compound  space group  case  functional  remark  result
tetragonal Sc4GeS3  I4/mmm  -  HSE06  -  density of states within about 0.2 eV of the Fermi level 0.301 states/eV per atom
(11-20) hexagonal Be2Hf surface  P6/mmm  11.3 Å film  r2SCAN+SOC  -  density of states within about 0.2 eV of the Fermi level 0.801 states/eV per atom
cubic Ti6In2N  Fm-3m  -  vdW-DF2  -  density of states within about 0.2 eV of the Fermi level 1.539 states/eV per atom
TaSiP  -  film with its surfaces parallel to the (100) planes, about 8 Å thick (on the ordered crystal's own axes)  PBEsol+SOC  -  density of states within about 0.2 eV of the Fermi level 0.432 states/eV per atom
orthorhombic Mg2La3Pt2AuIn  Amm2  -  HSE06  -  density of states within about 0.2 eV of the Fermi level 0.571 states/eV per atom
(11-20) hexagonal ScZrCu4Ga2 surface  P-6m2  6.2 Å film  BEEF-vdW  -  density of states within about 0.2 eV of the Fermi level 0.708 states/eV per atom
Mg2Zr2Zn  -  (001) film, about 10 Å thick (on the ordered crystal's own axes), with Cd for the outermost Mg  LDA  -  density of states within about 0.2 eV of the Fermi level 0.665 states/eV per atom
LuPdAl  P-62m  (10-10) surface, 18.6 Å film  r²SCAN  -  density of states within about 0.2 eV of the Fermi level 0.622 states/eV per atom
(100) monoclinic Zr5TiC6 surface  C2/m  6.9 Å film  PBEsol  -  density of states within about 0.2 eV of the Fermi level 0.182 states/eV per atom
Ag3Cu  P4/mmm  (110) surface, 4.0 Å film  HSE06  doubtful  density of states within about 0.2 eV of the Fermi level 0.225 states/eV per atom
LaNiCuSi2  -  film with its surfaces parallel to the (100) planes, about 8 Å thick (on the ordered crystal's own axes), with Au for the outermost Cu  SOGGA  -  density of states within about 0.2 eV of the Fermi level 0.625 states/eV per atom
(100) tetragonal YMnPdSi2 surface  I-4m2  8.0 Å film  optPBE-vdW  -  density of states within about 0.2 eV of the Fermi level 0.769 states/eV per atom; spin polarisation near the Fermi level -17.62 %; largest spin moment on one atom 3.343 μB
Ti2VSi3  Amm2  (010) surface, 3.7 Å film  PBEsol  doubtful  density of states within about 0.2 eV of the Fermi level 0.962 states/eV per atom; largest spin moment on one atom 0.525 μB; spin polarisation near the Fermi level -8.87 %
SrPd5Bi2  -  film with its surfaces parallel to the (001) planes, about 12 Å thick (on the ordered crystal's own axes)  PBEsol  -  density of states within about 0.2 eV of the Fermi level 0.667 states/eV per atom
(101) tetragonal Zr5Ru4Cu surface  P4/mmm  12.6 Å film  HSE06  -  density of states within about 0.2 eV of the Fermi level 0.465 states/eV per atom
(11-20) trigonal Ag2Al7 surface  P-31m  10.2 Å film  r²SCAN  -  density of states within about 0.2 eV of the Fermi level 0.312 states/eV per atom
Fe4Pt2Pd3  C2/m  (001) surface, 15.3 Å film  HSE06  -  density of states within about 0.2 eV of the Fermi level 0.370 states/eV per atom; spin polarisation near the Fermi level -37.77 %; largest spin moment on one atom 3.609 μB
monoclinic HfPt2Se3Te3  Cm  -  optB88-vdW  -  density of states within about 0.2 eV of the Fermi level 0.178 states/eV per atom
monoclinic Ca2MnBiO6  C2/m  -  LDA  not the ground state  density of states within about 0.2 eV of the Fermi level 0.281 states/eV per atom; spin polarisation near the Fermi level 25.67 %; largest spin moment on one atom 2.893 μB
VO  R-3m  -  r²SCAN  -  density of states within about 0.2 eV of the Fermi level 0.669 states/eV per atom; mean Fermi velocity 4.688 10⁵ m/s
Ni3GeSi  P-6m2  (11-20) surface, 9.5 Å film  r2SCAN+rVV10  -  density of states within about 0.2 eV of the Fermi level 0.561 states/eV per atom
(010) orthorhombic W7Ag surface  Cmmm  6.6 Å film  r²SCAN  -  density of states within about 0.2 eV of the Fermi level 0.746 states/eV per atom
(100) orthorhombic MoAs2 surface  Cmc21  9.7 Å film  optB88-vdW  -  density of states within about 0.2 eV of the Fermi level 0.721 states/eV per atom
(10-10) trigonal Sc3Pd2Cu surface  P-3m1  4.0 Å film  r²SCAN  -  density of states within about 0.2 eV of the Fermi level 0.898 states/eV per atom